Calculated properties

3C-SiC (F-43m), Al on Si's site, charge -1, no free-carrier scattering, 1e20 defects/cm³ / r2SCAN + T-matrix and Boltzmann transport (remark: this method missed its lab check on dopants that give free carriers; the defect's scattering is probably a little low) / reduction of the lattice thermal conductivity at 300 K 13 % / added thermal resistivity at 300 K 0.29 m K/kW
C (Fd-3m, cubic), substitutional sulfur dopant, neutral, 1e20 defects/cm³ / r2SCAN + T-matrix and Boltzmann transport (remark: this method missed its lab check) / reduction of the lattice thermal conductivity at 300 K 80 % / added thermal resistivity at 300 K 1.7 m K/kW
GaInZnO4 (R3m, rhombohedral), antimony replacing indium, ordered model, charge +2, no free-carrier scattering, 1e20 defects/cm³, averaged over directions / HSE06 (partly with r2SCAN force constants) + T-matrix and Boltzmann transport (remark: the same calculation in r2SCAN missed its lab check on dopants that give free carriers; the defect's scattering is probably a little low; the real, disordered material conducts heat much less well; probably a little high, from the phonon mesh) / reduction of the lattice thermal conductivity at 300 K 9.5 % / added thermal resistivity at 300 K 4.1 m K/kW